{"formula": "Fe-Pd-Pt compound Fe2Pd3Pt", "sg": "Cmmm", "xc": "r2SCAN", "compression modulus [GPa]": 193}
{"formula": "Ta-Mo compound Ta5Mo3", "sg": "P2/m", "xc": "r2SCAN", "compression modulus [GPa]": 228}
{"formula": "Ag5Cl5Hg4P8", "sg": "C2/m", "xc": "r2SCAN", "compression modulus [GPa]": 58}
{"formula": "Mg2PdAg", "sg": "Fm-3m", "xc": "r2SCAN", "compression modulus [GPa]": 87}